{"compound": "CoZnI₃Br", "space_group": "P1", "method": "HSE06+D3(BJ)", "remark": "doubtful", "CBM effective mass [m_e]": 3.26}
{"compound": "ordered In₀.₆Ga₀.₄As₀.₂P₀.₈", "space_group": "R3m", "method": "DFT (PBEsol)", "bulk elastic modulus [GPa]": 69}
{"compound": "ordered Sr₀.₇₅Ca₀.₂₅O", "space_group": "Pm-3m", "system": "-0.5% uniaxial strain along [001]", "method": "HSE06 hybrid DFT", "calculated bandgap [eV]": 4.81}
{"compound": "HfAu₂Mg", "space_group": "P4/mmm", "method": "HSE06 hybrid DFT", "ΔEf [eV atom⁻¹]": -0.51}